Calculated properties

BaMg2PtSi (space group I4mm) by DFT-r2SCAN -> electrons per atom (filled shells, Ba 5p) 6.0, band centre from the Fermi level (filled shells, Ba 5p) -13.48 eV, electrons per atom (filled shells, Pt 5d) 9.4, band centre from the Fermi level (filled shells, Pt 5d) -3.04 eV, electrons per atom (filled shells, Si 3p) 4.0, band centre from the Fermi level (filled shells, Si 3p) -1.99 eV
EuOsIrSi2 (space group I-4m2), 193Ir Mössbauer spectrum by DFT-r2SCAN -> isomer shift against Ir metal (Ir) 0.00 mm/s
Ag2InSn2 (space group P-1, triclinic) by DFT-r2SCAN -> resistivity times mean free path along worst axis 22.6 ×10⁻¹⁶ Ω m²
Ag6BrF7 (space group R3) by DFT-r2SCAN -> nearest neighbours (Ag–F) 2.18 Å, nearest neighbours (Ag–Br) 2.65 Å
PaSc3Tc3 (space group R3m, rhombohedral) by DFT-r2SCAN -> permittivity at 633 nm (ε1) 11, permittivity at 633 nm (ε2) 30
Sr4Bi4Mn2Nb4O23 (space group C2/m) by r2SCAN+U -> calculated least direct gap 1.45 eV, calculated band gap with spin-orbit coupling 1.22 eV
CaCuGe (space group P-6m2, hexagonal) by DFT-r2SCAN -> interband ε2 (3 eV) 9.2, interband ε2 (5 eV) 6.8
HfNbCu2Si4 (space group P4mm, tetragonal) by DFT-r2SCAN -> interband ε2 (0.5 eV) 22, interband ε2 (0.75 eV) 27, interband ε2 (1 eV) 34, interband ε2 (1.25 eV) 26, interband ε2 (1.5 eV) 26, interband ε2 (2 eV) 31